First-principles data

1. Ba₇MgSn₁₂O₃₂ (Cm): r2SCAN meta-GGA electronic permittivity by r2SCAN 3.43
2. K₄UO₅ (P1̄): r2SCAN meta-GGA electronic permittivity by r2SCAN 3.03
3. YSbSe₃ (Pnma): r2SCAN meta-GGA electronic permittivity by r2SCAN 8.82
4. Na₂ThSe₃ (C2/m): r2SCAN meta-GGA electronic permittivity by r2SCAN 5.13
5. Ge₂SiSe₆ (C2/c): r2SCAN meta-GGA electronic permittivity by r2SCAN 7.27
6. HfWO₄ (P1̄): r2SCAN meta-GGA electronic permittivity by r2SCAN 6.85
7. cadmium metastannate (Pnma): r2SCAN meta-GGA electronic permittivity by r2SCAN 4.59
8. α-SrSiO3 (C2/c): r2SCAN meta-GGA electronic permittivity by r2SCAN 2.64
9. Zn₄OS₃ (P4̄3m): r2SCAN meta-GGA electronic permittivity by r2SCAN 5.38
10. zinc tin nitride (Pmc2₁): r2SCAN meta-GGA electronic permittivity by r2SCAN 7.68
11. BaZrTe3 (Pnma): r2SCAN meta-GGA electronic permittivity by r2SCAN 14.74
12. Mg(BF₄)F (C2/c): r2SCAN meta-GGA electronic permittivity by r2SCAN 1.83
13. CaZnSi₂O₆ clinopyroxene: r2SCAN meta-GGA electronic permittivity by r2SCAN 3.06
14. BiGeTe₃ (P3̄1m): r2SCAN meta-GGA electronic permittivity by r2SCAN 12.78
15. MgCdS2 (P-4m2): r2SCAN meta-GGA electronic permittivity by r2SCAN 4.52
16. corundum-type gallium oxide: r2SCAN meta-GGA electronic permittivity by r2SCAN 4.01 [measured: electronic permittivity = 3.69 (α, corundum)]
17. Ba₃La₄O₉ (Cc): r2SCAN meta-GGA electronic permittivity by r2SCAN 4.35
18. Ga₄SiO₈ (C2/m): r2SCAN meta-GGA electronic permittivity by r2SCAN 3.47
19. La₃YO₆ (Ia3̄): r2SCAN meta-GGA electronic permittivity by r2SCAN 3.96
20. BeCdGe₂As₄ (I4̄): r2SCAN meta-GGA electronic permittivity by r2SCAN 13.04
21. RbErTe₂ (R3̄m): r2SCAN meta-GGA electronic permittivity by r2SCAN 5.86
22. Na₂₄Er₇BiBr₄₈ (P1̄): r2SCAN meta-GGA electronic permittivity by r2SCAN 3.15
23. Ga₂AlAsSe₃ (Cm): r2SCAN meta-GGA electronic permittivity by r2SCAN 7.26
24. Ga(NO₂)(NO₃)₄ (I4̄): r2SCAN meta-GGA electronic permittivity by r2SCAN 2.27
25. CaGeSe2 (P21/c): r2SCAN meta-GGA electronic permittivity by r2SCAN 9.30
26. NaBa₄Al₂B₈O₁₈Br₃ (P4₂nm): r2SCAN meta-GGA electronic permittivity by r2SCAN 2.90
27. K4Zr5O12 (P-3m1): r2SCAN meta-GGA electronic permittivity by r2SCAN 3.83
28. Y₃GaS₆ (Cmc2₁): r2SCAN meta-GGA electronic permittivity by r2SCAN 5.94
29. cesium hexafluoroscandate (P4/mnc): r2SCAN meta-GGA electronic permittivity by r2SCAN 2.23
30. Cu2MgSiSeS3 (Cm): r2SCAN meta-GGA electronic permittivity by r2SCAN 6.32
31. Cs₃Y₃HgCd₂Se₉ (Cmcm): r2SCAN meta-GGA electronic permittivity by r2SCAN 5.25
32. AgGaTeSe (I2₁2₁2₁): r2SCAN meta-GGA electronic permittivity by r2SCAN 8.84